First-principles data

Mg2Zn3CdO6 in #8 by hybrid DFT (HSE06) (remark: doubtful: it includes the strain energy of another functional's geometry) → energy of mixing from MgZn2O3 and MgCd2O3 in the P3m1 structure 13.64 meV/atom